DFT results

Q: What does r2SCAN give for orthorhombic Zr2TiPt3GeSi2 [Imm2]?
A: The lattice constant a is 4.272 Å, the lattice constant b is 12.84 Å, the lattice constant c is 6.059 Å, the density is 9.434 g/cm³, the mean distance to the nearest neighbour is 2.568 Å and the shortest distance from Ti to its first shell of neighbours is 2.548 Å.

Task: estimate the r2SCAN result for tetragonal InBN2 [P-4m2].
Answer: lattice constant a 2.934 Å, lattice constant c 4.660 Å, density 6.361 g/cm³, mean distance to the nearest neighbour 1.784 Å, shortest distance from B to its first shell of neighbours 1.675 Å and longest distance from B to its first shell of neighbours 1.675 Å

Q: What does r2SCAN give for orthorhombic Ba2Sc2AsP [Imma]?
A: The lattice constant a is 6.093 Å, the lattice constant b is 6.096 Å, the lattice constant c is 21.40 Å, the density is 3.932 g/cm³ and the mean distance to the nearest neighbour is 2.934 Å.

Q: What does r2SCAN give for orthorhombic HfMoGe [Pnma] (-0.5% biaxial strain in the (010) plane)?
A: The lattice constant a is 6.944 Å, the lattice constant b is 3.551 Å, the lattice constant c is 8.274 Å, the density is 11.30 g/cm³, the mean distance to the nearest neighbour is 2.622 Å and the shortest distance from Mo to its first shell of neighbours is 2.559 Å.

Task: estimate the r2SCAN result for 9R copper.
Answer: lattice constant a 2.532 Å, lattice constant c 18.55 Å, density 9.221 g/cm³ and mean distance to the nearest neighbour 2.524 Å
When Cu (fcc, Fm-3m) is measured, the density is 8890 kg/m³.

Task: estimate the r2SCAN result for tetragonal InGa2Al3P6 [P-4m2] (at 1.5 GPa).
Answer: lattice constant a 3.890 Å, lattice constant c 16.53 Å, density 3.460 g/cm³, mean distance to the nearest neighbour 2.370 Å, shortest distance from Ga to its first shell of neighbours 2.364 Å and longest distance from Ga to its first shell of neighbours 2.365 Å

Q: What does r2SCAN give for monoclinic Au3Ag2 [C2/m] (+2.4% biaxial strain in the (001) plane)?
A: The lattice constant a is 9.860 Å, the lattice constant b is 2.981 Å, the lattice constant c is 7.093 Å, the density is 15.18 g/cm³, the mean distance to the nearest neighbour is 2.867 Å and the shortest distance from Ag to its first shell of neighbours is 2.882 Å.

Q: What does PBEsol give for AlB2-type scandium diboride (-1.6% biaxial strain in the (0001) plane)?
A: The lattice constant a is 3.078 Å, the lattice constant c is 3.511 Å, the density is 3.837 g/cm³, the mean distance to the nearest neighbour is 2.017 Å, the shortest distance from Sc to its first shell of neighbours is 2.498 Å and the longest distance from Sc to its first shell of neighbours is 2.498 Å.
Measurements on unstrained ScB2 (hexagonal, P6/mmm) find a = 3.146, c = 3.518 Å and a density of 3.67 g/cm³ (theoretical density).